DFT results

According to HSE06 hybrid DFT, a neutral vacant O site (next to 2 Ru) in WRuO5 (space group Pmma) (28 atoms/cell) has a N(E) within ~0.4 eV of EF of 0.225 states/eV per atom.

At the r2SCAN meta-GGA level, a neutral Ti-on-Al antisite (site 2 of 3) in TiRh4Al3 (space group P4/mmm) (32-atom cell) shows a N(E) within ~0.4 eV of EF of 0.583 states/eV per atom.

According to r2SCAN+D3(BJ), a neutral interstitial O atom in Sc3SiC (space group Pm-3m) (40 atoms/cell) (remark: doubtful: the cells may differ in a second way, such as a distortion that only some of them made, so their differences needn't come from the stated change) has a N(E) within ~0.4 eV of EF of 0.471 states/eV per atom.

According to GGA-PBEsol, an O atom occupying a N lattice site (site 2 of 2) in Ta2N (space group P-31m) (x_O = 11.1%) has a N(E) within ~0.4 eV of EF of 0.419 states/eV per atom.